Computed values

| compound | symmetry | functional | average electron effective mass [m0] |
|---|---|---|---|
| Al2 B2 O7 Zn1 | R32, #155 | r²SCAN+rVV10 | 0.53 |
| aluminum arsenate (AlAsO$_{4}$) | I4$_{1}$md, #109 | r²SCAN+rVV10 | 0.36 |